Q: What does PET-OMat-S+D3(BJ) (machine-learned potential) give for AsSeI (P3m1)?
A: The lowest zone-center optical phonon frequency (negative if imaginary) is 80.56 cm^-1, the Tr(κL)/3 at 300 K is 2.884 W/mK, the lattice thermal conductivity perpendicular to the c axis at 300 K is 3.925 W/mK, the lattice thermal conductivity in the c direction at 300 K is 0.803 W/mK and the direction-averaged lattice contribution to the thermal conductivity at 300 K with every element isotopically pure is 2.890 W/mK.

Q: What does PBEsol give for ScPd2Si2 (I4/mmm)?
A: The lowest zone-center optical phonon frequency (negative if imaginary) is 90.73 cm^-1.

Q: What does r2SCAN give for platinum(II) sulfide (R3m)?
A: The lowest zone-center optical phonon frequency (negative if imaginary) is 79.65 cm^-1.

Q: What does PBEsol give for YAuSSe (Cmm2)?
A: The lowest zone-center optical phonon frequency (negative if imaginary) is 23.41 cm^-1.

Q: What does HSE06 give for Nb3Zn2In (P4/mmm) (in the Hf3Zn2In lattice)?
A: The lowest zone-center optical phonon frequency (negative if imaginary) is 73.88 cm^-1.

Task: estimate the PET-OMat-S (machine-learned potential) result for TiNH (F-43m) (under +1.5% shear between [001] and [110]).
Answer: lowest zone-center optical phonon frequency (negative if imaginary) 319.8 cm^-1

Q: What does PBEsol give for CsKAuP (Ama2) (in the RbKAuP lattice)?
A: The lowest zone-center optical phonon frequency (negative if imaginary) is 47.21 cm^-1.

Q: What does HSE06 give for SrLaAgGe (F-43m)?
A: The lowest zone-center optical phonon frequency (negative if imaginary) is 74.94 cm^-1.

Q: What does r2SCAN give for silver(II) sulfate (P-1) (+3% (010) biaxial strain)?
A: The lowest zone-center optical phonon frequency (negative if imaginary) is 62.12 cm^-1.

Q: What does PET-OMAD-S (machine-learned potential) give for ZrCu2Zn (Fm-3m)?
A: The lowest zone-center optical phonon frequency (negative if imaginary) is 134.4 cm^-1.

Q: What does LDA give for Li4CuNCl2 (Immm)?
A: The lowest zone-center optical phonon frequency (negative if imaginary) is 100.6 cm^-1.

Task: estimate the PBEsol result for monoclinic gallium oxide.
Answer: lowest zone-center optical phonon frequency (negative if imaginary) 106.0 cm^-1, Tr(κL)/3 at 300 K 16.19 W/mK and direction-averaged lattice contribution to the thermal conductivity at 300 K with every element isotopically pure 16.35 W/mK
Experiment gives Ga2O3 (C2/m) a thermal conductivity of 21 W/(m K) (β).